DFT results

DFT-PBEsol gives zinc-blende Sn$_{0.5}$Ge$_{0.5}$ (pressurized to 6 GPa) an enthalpy relative to the Pmma phase of -27.77 meV atom⁻¹.

PET-OMat-S (machine-learned potential) predicts that RuCoNi$_{2}$ (F$\bar{4}$3m, #216) has a C$_{11}$ of 137.8 GPa, a C$_{12}$ of 208.0 GPa and a C$_{44}$ of 127.8 GPa.

DFT-PBE gives ordered CuS$_{0.5}$Se$_{0.5}$ (P$\bar{6}$m2, #187) (pressurized to 9 GPa) a lattice constant a of 3.822 Å, a c lattice constant of 16.37 Å, a density of 5.727 g cm⁻³, a mean nearest-neighbor separation of 2.246 Å, a distance from copper to the closest atom in its first coordination shell of 2.207 Å and a distance from copper to the furthest atom in its first coordination sphere of 2.387 Å.

PBE+D3(BJ) predicts that MgGeO$_{3}$ (P4mm, #99) has a density of 4.215 g cm⁻³, a mean nearest-neighbor separation of 1.866 Å, a lattice constant a of 3.494 Å, a c lattice constant of 4.676 Å and a mean Ge-site bond distance (CN = 5) of 1.854 Å. Experimentally, MgGeO3 (ilmenite, R-3) has a density of 4.97 g/cm³.

DFT-PBE gives SrPbGeO$_{4}$ (P2$_{1}$2$_{1}$2$_{1}$, #19) (under biaxial strain of +1.5% in the (010) plane) (remark: doubtful) a conduction-band effective mass of 0.91 m0.

MACE-MPA-0 (machine-learned potential) predicts that GaAlAsSb (P3m1) has a Hill shear modulus of 28.64 GPa, an aggregate Young's modulus Y (VRH) of 73.79 GPa, a C$_{11}$ of 97.29 GPa, a C$_{12}$ of 41.51 GPa, a C$_{13}$ of 32.05 GPa and a C$_{33}$ of 117.0 GPa.

GW (G0W0 from PBE) predicts that PbTiO$_{3}$ (Amm2, #38) (under biaxial strain of -3% in the (100) plane) has a computed smallest direct gap of 3.835 eV.

PBE+D3(BJ) predicts that AuBiSe$_{2}$ (P3m1, #156) has a DOS near E$_{F}$ (about ±0.2 eV) of 0.255 states/eV per atom and a ⟨v$_{F}$⟩ of 4.116 10⁵ m/s.